Y3Sb2P (Immm) | DFT-LDA | D(E) averaged from about 0.4 eV below to about 0.4 eV above E<sub>F</sub>: 0.186 states/eV per atom
ordered TiSe<sub>0.5</sub>S<sub>0.5</sub> (Imm2), Te-on-Se substitution (Te<sub>Se</sub>), dopant: Te, 12.5% | SCAN | D(E) averaged from about 0.4 eV below to about 0.4 eV above E<sub>F</sub>: 0.304 states/eV per atom
Nb<sub>5</sub>CN<sub>4</sub> (I4/m), neutral missing Nb atom (V<sub>Nb</sub>) (next to 1 C and 5 N), 30 atoms/cell | r2SCAN meta-GGA | D(E) averaged from about 0.4 eV below to about 0.4 eV above E<sub>F</sub>: 0.331 states/eV per atom
hexagonal Laves phase ZrAl<sub>2</sub>, Cd-on-Al substitution (Cd<sub>Al</sub>) (site 1 of 2), site fraction 1/24 | DFT-LDA | D(E) averaged from about 0.4 eV below to about 0.4 eV above E<sub>F</sub>: 0.412 states/eV per atom
ScZr (P3m1) | r2SCAN meta-GGA | D(E) averaged from about 0.4 eV below to about 0.4 eV above E<sub>F</sub>: 1.279 states/eV per atom
D023 HfAl<sub>3</sub> (I4/mmm), Ta-on-Hf substitution (Ta<sub>Hf</sub>), site fraction 1/10 | DFT (PBEsol) | D(E) averaged from about 0.4 eV below to about 0.4 eV above E<sub>F</sub>: 0.291 states/eV per atom
LiC6 (Cmmm), B substituting for C, 1 in 24 | DFT (PBE) | D(E) averaged from about 0.4 eV below to about 0.4 eV above E<sub>F</sub>: 0.146 states/eV per atom
Pt<sub>3</sub>S<sub>2</sub>Se<sub>4</sub> (P-3m1), In-on-Pt substitution (In<sub>Pt</sub>) (next to 6 Se), site fraction 1/12 | r²SCAN+D3(BJ)-ATM | D(E) averaged from about 0.4 eV below to about 0.4 eV above E<sub>F</sub>: 0.155 states/eV per atom
HfNb<sub>2</sub>CN<sub>2</sub> (P-3m1), Zr-on-Nb substitution (Zr<sub>Nb</sub>), dopant: Zr, 12.5% | DFT (PBEsol) | D(E) averaged from about 0.4 eV below to about 0.4 eV above E<sub>F</sub>: 0.335 states/eV per atom
InFe<sub>3</sub>O<sub>6</sub> (R3), neutral missing Fe atom (V<sub>Fe</sub>) (site 2 of 3), 40 atoms/cell | DFT (PBEsol) | D(E) averaged from about 0.4 eV below to about 0.4 eV above E<sub>F</sub>: 0.601 states/eV per atom | electron spin polarization in an energy window around E<sub>F</sub>: -62.91 % | total magnetic moment per cell: 26.05 Bohr magnetons | largest atomic spin magnetic moment: 3.492 Bohr magnetons
Hf<sub>6</sub>FeGa<sub>2</sub> (P-62m), neutral Ga on the Hf site (Ga<sub>Hf</sub>) (13-fold site), 27 atoms/cell | AM05 | D(E) averaged from about 0.4 eV below to about 0.4 eV above E<sub>F</sub>: 0.908 states/eV per atom
BaPtP (P2<sub>1</sub>3) | r2SCAN meta-GGA | D(E) averaged from about 0.4 eV below to about 0.4 eV above E<sub>F</sub>: 0.369 states/eV per atom
MnZnS<sub>2</sub> (P4/mmm) | DFT (PBEsol) | D(E) averaged from about 0.4 eV below to about 0.4 eV above E<sub>F</sub>: 0.364 states/eV per atom | electron spin polarization in an energy window around E<sub>F</sub>: -21.31 % | largest atomic spin magnetic moment: 3.719 Bohr magnetons
MnZn (Pm-3m) | DFT (PBEsol) | D(E) averaged from about 0.4 eV below to about 0.4 eV above E<sub>F</sub>: 0.584 states/eV per atom | electron spin polarization in an energy window around E<sub>F</sub>: -41.90 % | largest atomic spin magnetic moment: 2.767 Bohr magnetons [experiment: Mn0.50Zn0.50 (alloy, β1, CsCl type, Pm-3m): ordered moment 3.4 μB (for Mn, canted, total Mn moment, neutron diffraction)]
RhCo<sub>3</sub>Ni<sub>4</sub>Al<sub>8</sub> (P4/mmm), Cd-on-Al substitution (Cd<sub>Al</sub>) (site 1 of 4), dopant: Cd, 6.25% | DFT (PBE) | D(E) averaged from about 0.4 eV below to about 0.4 eV above E<sub>F</sub>: 0.496 states/eV per atom
Nb<sub>3</sub>HfO<sub>8</sub> (Immm) | AM05 | D(E) averaged from about 0.4 eV below to about 0.4 eV above E<sub>F</sub>: 0.310 states/eV per atom
Ba<sub>3</sub>Al<sub>2</sub>Si<sub>2</sub> (Immm), neutral Al on the Si site (Al<sub>Si</sub>), 35 atoms/cell | r2SCAN meta-GGA | D(E) averaged from about 0.4 eV below to about 0.4 eV above E<sub>F</sub>: 0.473 states/eV per atom
ordered TaW<sub>0.5</sub>Mo<sub>0.5</sub>S<sub>4</sub> (Pmm2), Cl-on-S substitution (Cl<sub>S</sub>) (next to 1 Mo and 2 Ta), dopant: Cl, 6.25% | r²SCAN+D3(BJ) | D(E) averaged from about 0.4 eV below to about 0.4 eV above E<sub>F</sub>: 0.307 states/eV per atom
Rh<sub>2</sub>As (Fm-3m), Sb-on-As substitution (Sb<sub>As</sub>), dopant: Sb, 12.5% | r2SCAN meta-GGA | D(E) averaged from about 0.4 eV below to about 0.4 eV above E<sub>F</sub>: 0.378 states/eV per atom
Zr<sub>6</sub>NiTe<sub>2</sub> (P-62m), Hf-on-Zr substitution (Hf<sub>Zr</sub>) (14-fold site), dopant: Hf, 16.7% | DFT-LDA | D(E) averaged from about 0.4 eV below to about 0.4 eV above E<sub>F</sub>: 0.694 states/eV per atom
fluorite-type CoSi<sub>2</sub> (Fm-3m), Ag-on-Co substitution (Ag<sub>Co</sub>), site fraction 1/8 | DFT (PBEsol) | D(E) averaged from about 0.4 eV below to about 0.4 eV above E<sub>F</sub>: 0.279 states/eV per atom
ZrTi<sub>2</sub>N<sub>3</sub> (P-3m1), neutral missing Zr atom (V<sub>Zr</sub>), 24 atoms/cell | PW91 | D(E) averaged from about 0.4 eV below to about 0.4 eV above E<sub>F</sub>: 0.357 states/eV per atom
Ge<sub>3</sub>C (P-4m2), P-on-C substitution (P<sub>C</sub>), site fraction 1/8 | DFT (PBEsol) | D(E) averaged from about 0.4 eV below to about 0.4 eV above E<sub>F</sub>: 0.150 states/eV per atom
Si<sub>2</sub>CGe (P3m1), N-on-C substitution (N<sub>C</sub>) (site 1 of 2), site fraction 1/8 | DFT (PBE) | D(E) averaged from about 0.4 eV below to about 0.4 eV above E<sub>F</sub>: 0.196 states/eV per atom